With r2SCAN+rVV10, we obtain for C$_{11}$H$_{13}$BrO$_2$Se in No. 9 an atomic volume of 10.2 Å^3/atom.
Calculations on ScTi$_4$In$_5$ in No. 123 with DFT (r2SCAN) yield an atomic volume of 19.7 Å^3/atom.
Calculations on Li$_6$Mn$_5$O$_{10}$ in No. 8 with r2SCAN+U yield an atomic volume of 9.9 Å^3/atom.
With DFT (r2SCAN), we obtain for Ca3LaPt4 in P4/mmm an atomic volume of 21.8 Å^3/atom.
With r2SCAN+U, we obtain for Ba$_2$CoRhO$_6$ in No. 139 an atomic volume of 12.8 Å^3/atom.
Calculations on aluminogermanate sodalite Li$_4$Al$_3$Ge$_3$O$_{12}$Cl with DFT (r2SCAN) yield an atomic volume of 13.8 Å^3/atom.
Calculations on La2Co12P7 in P-6 with DFT (r2SCAN) yield an atomic volume of 12.5 Å^3/atom.
With DFT (r2SCAN), we obtain for Y$_2$AgZn$_5$ in No. 63 an atomic volume of 19.0 Å^3/atom.
Calculations on CuV$_2$Se$_4$ in No. 6 with DFT (r2SCAN) yield an atomic volume of 20.2 Å^3/atom.
With DFT (r2SCAN), we obtain for Zn$_3$Ga$_{12}$Al in No. 2 an atomic volume of 17.5 Å^3/atom.
With DFT (r2SCAN), we obtain for HfZr$_2$NbZn$_8$ in No. 160 an atomic volume of 16.0 Å^3/atom.
Calculations on Y$_2$Co$_7$ in No. 166 with DFT (r2SCAN) yield an atomic volume of 14.4 Å^3/atom.
With DFT (r2SCAN), we obtain for La6AgIn5 in Cmmm an atomic volume of 30.7 Å^3/atom.
With DFT (r2SCAN), we obtain for YbCoH3 in Pm-3m an atomic volume of 8.6 Å^3/atom.
With DFT (r2SCAN), we obtain for ZnTa$_4$S$_8$ in No. 216 an atomic volume of 19.2 Å^3/atom.
With DFT (r2SCAN), we obtain for LaPtCuSn$_2$ in No. 119 an atomic volume of 22.6 Å^3/atom.
Calculations on TiCoAl in No. 194 with DFT (r2SCAN) yield an atomic volume of 13.7 Å^3/atom.
With r2SCAN+rVV10, we obtain for Rb$_4$AsCl in No. 141 an atomic volume of 42.8 Å^3/atom.
Calculations on Tl$_2$ZnSnBr$_6$ in No. 148 with r2SCAN+rVV10 yield an atomic volume of 31.3 Å^3/atom.
Calculations on CrCoSi in No. 62 with DFT (r2SCAN) yield an atomic volume of 12.0 Å^3/atom.
Calculations on CeEuB8 in Cmmm with DFT (r2SCAN) yield an atomic volume of 10.6 Å^3/atom.
Calculations on Ba$_2$AuS in No. 59 with r2SCAN+rVV10 yield an atomic volume of 34.3 Å^3/atom.
Calculations on Ag$_3$Zn in No. 12 with DFT (r2SCAN) yield an atomic volume of 16.5 Å^3/atom.
With r2SCAN+rVV10, we obtain for Na$_3$Tl$_5$I$_8$ in No. 166 an atomic volume of 38.8 Å^3/atom.